Simulation summary

| Formula | System | Functional | Remark | Thermochemical threshold energy at 0 K [eV] |
|---|---|---|---|---|
| gas-phase dissociative ionization e⁻ + SiCpH → SiH + Cp⁺ + 2 e⁻ | - | B2GP-PLYP-D3(BJ)//ωB97X-D3(BJ) | not checked against measurements | 11.31 |
| gas-phase dissociative ionization e⁻ + SiH(NMe2)2 → SiH(NMe2)⁺ + NMe2 + 2 e⁻ | - | r2SCAN-D4//ωB97X-D3(BJ) | not checked against measurements | 10.05 |
| fragmentation of a free HfH molecule into atomic hafnium and the H⁻ anion upon electron capture | - | B2GP-PLYP-D3(BJ)//ωB97X-D3(BJ) | not checked against measurements; an atom's spin-orbit lowering may be too small | 2.14 |
| the gas-phase dissociative electron attachment e⁻ + GaH2Me → GaHMe + H⁻ | - | r2SCAN-D4//ωB97X-D3(BJ) | not checked against measurements | 2.63 |
| gas-phase DEA reaction GaH2Br + e⁻ → GaH2⁻ + Br | - | ωB97M-V//ωB97X-D3(BJ) | not checked against measurements | 2.71 |
| gas-phase ion-pair dissociation e⁻ + TaO2Br → TaO2⁺ + Br⁻ + e⁻ | - | PBE0-D3(BJ)//ωB97X-D3(BJ) | not checked against measurements | 9.35 |
| gas-phase DEA reaction WH2Cl2 + e⁻ → WHCl2⁻ + H | - | PBE0-D3(BJ)//ωB97X-D3(BJ) | not checked against measurements | 1.04 |
| e + GaCl(NH2)2 → NH2 + GaCl(NH2)+ + 2e (dissociative ionization, gas phase) | - | CCSD(T)//ωB97X-D3(BJ) | not checked against measurements | 11.30 |
| the gas-phase dissociative electron attachment e⁻ + NbEtF4 → NbEtF3 + F⁻ | - | ωB97M-V//ωB97X-D3(BJ) | not checked against measurements | 1.98 |
| the gas-phase dissociative ionization e⁻ + SnCl3(OAc) → SnCl3⁺ + OAc + 2 e⁻ | - | ωB97M-V//ωB97X-D3(BJ) | not checked against measurements | 12.35 |
| the gas-phase dissociative electron attachment e⁻ + GeCl2(NH2)2 → GeCl2(NH2) + NH2⁻ | - | ωB97M-V//ωB97X-D3(BJ) | not checked against measurements | 2.93 |
| gas-phase dissociative ionization e⁻ + AlF3(thf) → AlF2(thf) + F⁺ + 2 e⁻ | thf: tetrahydrofuran | r2SCAN-D4//ωB97X-D3(BJ) | not checked against measurements | 24.56 |
| fragmentation of gaseous CF3CH2 into CF3 and CH2⁻ upon electron capture | parent molecule: 2,2,2-trifluoroethyl radical | r2SCAN-D4//ωB97X-D3(BJ) | not checked against measurements | 3.83 |
| gas-phase ion-pair formation e⁻ + EtOH → CH2OH⁺ + CH3⁻ + e⁻ | parent molecule: ethanol | B2GP-PLYP-D3(BJ)//ωB97X-D3(BJ) | not checked against measurements | 11.14 |
| gas-phase dissociative ionization e⁻ + MoOCl(NEtMe) → MoOCl + NEtMe⁺ (rearranged) + 2 e⁻ | - | PBE0-D3(BJ)//ωB97X-D3(BJ) | not checked against measurements; a ground state's spin is unsure | 8.57 |
| gas-phase electron-impact dissociative ionization e + SiHI → SiI⁺ + H + 2e | - | CCSD(T)//ωB97X-D3(BJ) | not checked against measurements | 10.22 |
| gas-phase dissociative electron attachment e⁻ + AlMe3(OMe2) → AlMe3⁻ + Me2O | - | ωB97M-V//ωB97X-D3(BJ) | not checked against measurements | 1.03 |
| gas-phase electron-impact dissociative ionization e + C2H5F → C2H5⁺ + F + 2e | parent molecule: fluoroethane | B2GP-PLYP-D3(BJ)//ωB97X-D3(BJ) | this method's mean absolute error is over its lab check's limit | 12.81 |
| O⁻ production by DEA to gas-phase VO2(OH) with VO(OH) as the neutral fragment | - | PBE0-D3(BJ)//ωB97X-D3(BJ) | not checked against measurements | 3.98 |
| the gas-phase dissociative electron attachment e⁻ + BMe2(NCO) → BMe(NCO)⁻ + CH3 | - | ωB97M-V//ωB97X-D3(BJ) | not checked against measurements | 3.83 |
| the gas-phase dissociative electron attachment e⁻ + GaOCl → GaCl⁻ + O | - | CCSD(T)//ωB97X-D3(BJ) | not checked against measurements | 2.97 |
| electron-impact ion-pair formation from gas-phase RuF3(OH) yielding RuF3⁺ and OH⁻ | - | CCSD(T)//ωB97X-D3(BJ) | not checked against measurements; a ground state's spin is unsure | 11.71 |
| gas-phase ion-pair formation e⁻ + AlH(NMe2) → AlH⁺ + NMe2⁻ + e⁻ | - | ωB97M-V//ωB97X-D3(BJ) | not checked against measurements | 10.04 |
| gas-phase reaction e + WH2Cl4 → WHCl4 + H⁺ + 2e | - | ωB97M-V//ωB97X-D3(BJ) | not checked against measurements | 15.32 |
| the gas-phase dissociative ionization e⁻ + AlMe2(NHMe) → AlMe2 + NHMe⁺ (rearranged) + 2 e⁻ | - | B2GP-PLYP-D3(BJ)//ωB97X-D3(BJ) | not checked against measurements | 10.29 |
| gas-phase dissociative electron attachment e⁻ + SeMe(NCO) → Se(NCO) + CH3⁻ | - | ωB97M-V//ωB97X-D3(BJ) | not checked against measurements | 2.52 |
| gas-phase ion-pair formation e⁻ + Nb(O)Me → NbMe⁺ + O⁻ + e⁻ | - | r2SCAN-D4//ωB97X-D3(BJ) | not checked against measurements | 12.92 |
| gas-phase ion-pair formation e⁻ + SiI(NMe2) → Si(NMe2)⁺ + I⁻ + e⁻ | - | CCSD(T)//ωB97X-D3(BJ) | not checked against measurements | 6.41 |
| gas-phase ion-pair formation e⁻ + Al(NMe2) → Al⁺ + NMe2⁻ + e⁻ | - | PBE0-D3(BJ)//ωB97X-D3(BJ) | not checked against measurements | 9.29 |
| the gas-phase dissociative ionization e⁻ + GeCl3(OiPr) → GeCl2(OiPr) + Cl⁺ + 2 e⁻ | - | ωB97M-V//ωB97X-D3(BJ) | not checked against measurements | 16.86 |
| the gas-phase dissociative electron attachment e⁻ + SiCl(SH) → Si(SH) + Cl⁻ | - | CCSD(T)//ωB97X-D3(BJ) | not checked against measurements | 0.78 |
| the gas-phase dissociative electron attachment e⁻ + Ga(allyl)Me2 → GaMe2⁻ + allyl | - | r2SCAN-D4//ωB97X-D3(BJ) | not checked against measurements | 1.42 |